Calculated properties

When the (11$\bar{2}$0) TlO$_3$Cl surface [R3m, rhombohedral] (t$_{film}$ = 6.0 Å) is calculated with HSE06, the calculated band gap is 5.8 eV. We ran HSE06 on the (001) IrGe$_4$ surface [Ccce, orthorhombic] (t$_{film}$ = 5.7 Å) and found that its calculated band gap is 0.0 eV. When the (001) zinc tungstate surface [P2$_1$/c, monoclinic] (t$_{film}$ = 10.3 Å) is calculated with HISS, the calculated band gap is 4.4 eV. We ran PBEsol on the (100) surface of CuIn [I4/m] (14.1 Å film) and found that its calculated band gap is 0.0 eV. We ran PBEsol on the (101) Zn$_2$Hf$_3$ surface [P4/mmm, tetragonal] (t$_{film}$ = 9.5 Å) and found that its calculated band gap is 0.0 eV. When the (11-20) surface of Li2UN2 [P-3m1] (3.4 Å film) is calculated with HSE06 (remark: doubtful), the calculated band gap is 0.3 eV. We ran HSE06 on LaScNi2Sn2 [P-3m1] and found that its calculated band gap is 0.0 eV. When ordered Ba$_{0.25}$Sr$_{0.25}$Ca$_{0.5}$Te$_2$ [P422, tetragonal] is calculated with HSE06, the calculated band gap is 0.9 eV. We ran PBEsol on a (100) slab of TiGeO$_4$ (roughly 9 angstroms thick, using the ordered phase's crystallographic axes, outermost titanium atoms replaced by tin) and found that its calculated band gap is 1.7 eV. When the (001) SnAg$_5$Sc$_6$ surface [Immm, orthorhombic] (t$_{film}$ = 7.2 Å) is calculated with HSE06, the calculated band gap is 0.0 eV. When LuPt₅As [P4/mmm, No. 123] is calculated with MVS, the calculated band gap is 0.0 eV. We ran mBEEF on Bi$_2$CuY [P4/nmm, tetragonal] and found that its calculated band gap is 0.0 eV. We ran HSEsol+SOC on the (10$\bar{1}$0) AlTa$_2$C MAX phase surface [P6$_3$/mmc, hexagonal] (t$_{film}$ = 8.0 Å) and found that its calculated band gap is 0.0 eV. As measured, bulk AlTa2C (211 MAX phase, P63/mmc) has a band gap of 0 eV (a metal, no gap). We ran HSE06 on Ga$_5$AlAgSr [P4mm, tetragonal] and found that its calculated band gap is 0.0 eV. When a (100) slab of Pt$_2$MgCa$_2$ (around 9 angstroms thick, outermost calcium swapped out for barium) is calculated with HSE06, the calculated band gap is 0.0 eV. When a (001) film of PaCl4 (about 8 Å thick, with I for the outermost Cl) is calculated with PBEsol (remark: doubtful), the calculated band gap is 0.0 eV.